First-principles data

Formula	Space group	Theory	Remark	Result
La3YO6	Ia-3	DFT-HSE06	-	theoretical least direct gap 4.77 eV; theoretical band gap with spin-orbit coupling 4.51 eV
Mg2CoH5	P4/nmm	the RPA on a reaction (on r2SCAN's orbitals)	-	mean energy to give off all its H2 by the RPA 0.77 eV per molecule
rhombohedral Fe3IrSi4	R3, no. 146	DFT-r2SCAN	-	density 8.38 g/cm³; energy above competing phases 35 meV/atom; cohesive energy 5.34 eV/atom; states at Fermi level 0.46 per eV per atom
trigonal LiMnAlF6	P-31c, no. 163	r2SCAN+rVV10	-	energy of formation -3.46 eV/atom
tetragonal Sc4FeAl3	P4/mmm, no. 123	DFT-r2SCAN	the magnetic order is undecided	largest atomic moment 2.30 μB; magnetisation 0.08 T; size of the spin polarisation at Fermi level 21 %; lead of parallel spins over the best other order 1 meV per magnetic atom
orthorhombic RbNa2FeO3	Pnma, no. 62	r2SCAN+U	-	shear modulus 33 GPa; Young's modulus 83 GPa
tetragonal Cu2S	P43212, no. 96	DFT-HSE06	-	bulk modulus in HSE06 88 GPa; shear modulus in HSE06 24 GPa; Young's modulus in HSE06 66 GPa
tetragonal AgHg2AlTe4	I-42m, no. 121	r2SCAN+rVV10	-	density 6.70 g/cm³; energy above competing phases 2 meV/atom; cohesive energy 2.58 eV/atom